Task: estimate the vdW-DF-cx result for Sn$_{6}$Au$_{2}$Pd(100) (space group C2/m) (20.2 Å thick layer).
Answer: work function φ 4.18 eV

Q: What does mBEEF give for Sn$_{2}$La$_{5}$Ge(010) (space group Pbam) (12.7 Å thick layer)?
A: The work function φ is 2.75 eV.

Task: estimate the N12 result for NiSbTe(001) (space group P2$_{1}$3) (9.4 Å thick layer).
Answer: work function φ 4.14 eV

Task: estimate the PBEsol result for a (001) film of NiSi (about 8 Å thick).
Answer: work function φ 4.45 eV